Task: estimate the harmonic transition-state theory on RPBE//rev-vdW-DF2 result for N2H4* dissociation to NH2NH* + H* on PF3/Mo(110) with 3.6 PF3 species/nm² (cell cross-section 1.12 nm^2) (remark: the barrier may be too high, as the path starts above the reactants' lowest state).
Answer: log10 of the forward rate constant in s⁻¹ (200 °C) 5.1, log10 of the forward rate constant in s⁻¹ (300 °C) 6.5, log10 of the forward rate constant in s⁻¹ (400 °C) 7.4 and log10 of the backward rate constant in s⁻¹ (300 °C, per site at unit coverages) -3.8

Task: estimate the LAK on r2SCAN geometries result for an In atom (bonded to 6 O at 2.10 to 2.25 Å) in amorphous In-Ga mixed oxide with a molar In-to-Ga ratio of 1:2 (undefected host, quenched structure no. 8) (remark: such values missed their lab check, which had only other elements; a learned potential made the glass).
Answer: quadrupole coupling C_Q of ¹¹⁵In 166 MHz